Simulation summary

Sc₃ZnAl₂ [#123], +1.5% biaxial strain parallel to (110)
functional: HSE
density of states within about 0.2 eV of the Fermi level: 0.407 states/eV per atom
energy relative to the unstrained cell: 4.993 meV/atom
mean in-plane stress, positive in tension: 2.755 GPa

CuGa₂AsS₂ [#119], -1% axial strain in the [100] direction
functional: TM
calculated band gap: 0.2 eV

B2 WMo [Pm-3m]
functional: HSE
density of states within about 0.2 eV of the Fermi level: 0.422 states/eV per atom
mean Fermi velocity: 6.520 10⁵ m/s

Sr₂Mg₃Ga [#166]
functional: GGA-PBEsol
density of states within about 0.4 eV of the Fermi level: 0.680 states/eV per atom
highest zone-centre vibration of the computed cell: 271.0 cm⁻¹